[r2SCAN meta-GGA] monoclinic Tb5ZrN6 in C2/m: shear modulus = 137 GPa, Young's modulus of elasticity = 331 GPa
[r2SCAN meta-GGA] orthorhombic PtSnTe in Pca2_1, elements: metals: minimum anti-site pair energy = 0.70 eV
[GGA-PBEsol] tetragonal Al3GeP2 (102) in I-4m2: specific surface energy = 0.90 J m⁻²
[r2SCAN meta-GGA] Zr6ON2 in Pnnm, (010) surface: specific surface energy = 2.37 J m⁻²